Calculated properties

We ran DD-PBE0 on HSE06 geometries on the Mo_{In}-Si_{In} associate in bixbyite indium sesquioxide [Ia-3] (charge +2, spin 1, on the In site with 6 O at a mean 2.19 Å and the In site with 6 O at a mean 2.19 Å, about C1 symmetry, nucleus: In with 6 O at 2.16 to 2.33 Å, 3.41 Å from the atom with the most spin) and found that its indium-115 quadrupole coupling constant eQV_zz/h is 179 MHz and its site spin magnetisation (Voronoi-cell integration) is 0.007 electrons.